When CdZn2STeSe (No. 8) is calculated with r2SCAN meta-GGA, the volume is 25.5 Å³/atom. When AgRa2ReO6 (No. 225) is calculated with r2SCAN meta-GGA, the volume is 15.6 Å³/atom. When Ti4O5 (I4/m) is calculated with r2SCAN meta-GGA, the volume is 10.1 Å³/atom. We ran rev-vdW-DF2 on In4TeSe2S (No. 10) and found that its volume is 30.8 Å³/atom. When In2Ga2AlSb5 (No. 119) is calculated with GGA-PBEsol, the volume is 31.0 Å³/atom. We ran HSE06 hybrid DFT on V4TiNbGa4 (No. 83) and found that its volume is 14.7 Å³/atom. When Mg4Mo3WN8 (No. 44) is calculated with GGA-PBEsol, the volume is 9.6 Å³/atom. We ran SevenNet-l3i5 (machine-learned potential) on VPd7 (No. 139) and found that its volume is 15.2 Å³/atom.